Calculated properties

We ran DFT (PBEsol) on the (100) face of CaAuBi2 [I4/mmm, no. 139] (t_film = 7.0 Å) and found that its surface energy is 0.61 J/m2.
When the (100) surface of NbCu2 [I4/mmm] (6.8 Å film) is calculated with DFT (r2SCAN), the mean distance to the nearest neighbour is 2.506 Å, the distance between the film's outermost nuclei is 5.317 Å and the shortest distance between two atoms is 2.439 Å.
When MgGa2SnN4 [Pm, no. 6] is calculated with hybrid DFT (HSE06), the computed widest gap near the Fermi level is 2.158 eV and the computed gap between filled and empty levels is 2.158 eV.
When tin replacing aluminum (Sn(Al)) (11-fold site) in Pt2Al3 [P-3m1, no. 164] (substitution level 1/27) is calculated with DFT (PBEsol), the substitution energy is 1.22 eV.
We ran BEEF-vdW on the (100) face of MoRh2Cu [I4/mmm, no. 139] (t_film = 3.8 Å) and found that its computed band gap is 0.00 eV.
We ran DFT (PBEsol) on HfPtSi [P21/m, no. 11] and found that its lowest optical phonon at the zone centre (negative if imaginary) is 55.98 cm⁻¹.
When a neutral vacancy on the iridium sublattice (V(Ir)) (site 3 of 3) in WIr2Rh [Amm2, no. 38] (32-atom simulation cell, with respect to the elemental phases) is calculated with PET-OMAD-S (machine-learned potential), the formation energy is 2.95 eV.
When the (001) face of MnBiSe2Br [Pnma, no. 62] (t_film = 12.7 Å) is calculated with DFT (r2SCAN) (remark: not the ground state), the net magnetic moment is 1.00 μB/atom.
We ran DFT (r2SCAN) on Ti2Pt6CuAg3 [Cm, no. 8] and found that its mean distance from Ag to its 12 nearest neighbours is 2.808 Å and its mean distance from Cu to its 12 nearest neighbours is 2.774 Å.
When a neutral vacancy on the oxygen sublattice (V(O)) in RbMnO6I [P312, no. 149] (27-atom simulation cell, with respect to the elemental phases) is calculated with DFT (r2SCAN), the formation energy is 2.23 eV.
When Ti4Mo5 [I4/mmm, no. 139] is calculated with PET-MAD-S 1.6 (machine-learned potential), the shear modulus (Hill average) is 39.87 GPa, the Young's modulus (Hill average) is 109.7 GPa, the elastic constant C11 is 203.6 GPa, the elastic constant C12 is 129.8 GPa, the elastic constant C13 is 102.7 GPa and the elastic constant C33 is 252.3 GPa.
When Sr4MgZnAs4 [Cm] is calculated with GLLB-SC, the computed band gap is 1.68 eV.